First-principles data

## orthorhombic perovskite LaCrO3
PBE results
calculated energy band gap: 1.45 eV
measured: band gap = 3.21 eV (powder)

## monoclinic MnSbF8 [C2/m]
r2SCAN+U+rVV10 results
remark: the magnetic order is undecided
largest atom-resolved magnetic moment: 3.19 μ_B
net magnetization: 0.38 T
energy gain of the FM state over the most stable alternative spin configuration: -0.1 meV per magnetic atom

## orthorhombic PaCoGe [Pnma]
r2SCAN results
crystallographic density Dx: 10.95 g/cm3
energy relative to the most stable decomposition products: -80 meV/atom
energy of cohesion: 5.55 eV atom⁻¹

## K3MnS4 [P-6]
r2SCAN+rVV10 results
ΔEf: -1.08 eV atom⁻¹

## trigonal BiCr2O6 [P-31m]
r2SCAN+U results
magnetic moment per atom: 0.34 Bohr magnetons per atom

## monoclinic AgFeOBr2 [C2/c]
r2SCAN+U+rVV10 results
crystallographic density Dx: 4.78 g/cm3
energy relative to the most stable decomposition products: 133 meV/atom

## monoclinic Ag3FeCl6 [C2/m]
r2SCAN+rVV10 results
atomic volume: 21.9 A^3/atom

## triclinic CrVMoO7 [P-1]
r2SCAN+U results
degree of spin polarisation of a current flowing in the best direction: 0.0 %
maximal altermagnetic spin-splitting energy: 0.00 eV
mean altermagnetic spin-splitting energy ⟨ΔE⟩: 0.000 eV

## monoclinic Sc3C2Cl [C2/m]
r2SCAN+rVV10 results
ΔEf: -1.18 eV atom⁻¹

## monoclinic Ba3ZnN [C2/m]
r2SCAN+rVV10 results
crystallographic density Dx: 4.75 g/cm3
energy relative to the most stable decomposition products: 34 meV/atom
energy of cohesion: 3.05 eV atom⁻¹
density of states at the Fermi energy: 0.34 per eV per atom

## tetragonal RhPtCu2Zn4 [I4/mmm]
r2SCAN results
rigidity modulus: 48.7 GPa
Young's modulus E: 133 GPa

## pyrargyrite (Ag3SbS3)
HSE06 results
magnetic moment per atom: 0.00 Bohr magnetons per atom